transition-state theory on optB88-vdW//r2SCAN+rVV10 predicts that the reaction Mo(CO)6 → Mo(CO)5* + CO* at a full inhibitor layer of hexanethiol (bound by HexSH → C6H13S* + ½ H2; 5.6 per nm²) on bare TiN(100) surface (in-plane cell area 1.78 nm², pressure of the gas 10 Pa) (remark: not checked against measurements; from a constrained structure, not a true saddle; its electronic state is in doubt; with estimated vibrations) has a log10 k_fwd (k_fwd in s⁻¹, adsorbed reactant) at 250 °C of -72.1.